Computed values

With PBE0-D3(BJ), we obtain for gaseous [VH4]2 (remark: a species has a lower, rearranged form) a dipole moment of 2.49 D, a HOMO eigenvalue of -7.31 eV, a calculated HOMO-LUMO energy gap of 4.19 eV, a zero-point correction of 143.7 kJ/mol, a standard entropy S° at 298 K of 328 J/(mol K) and a harmonic vibrational frequency of the most intense IR band of 1679 cm^-1.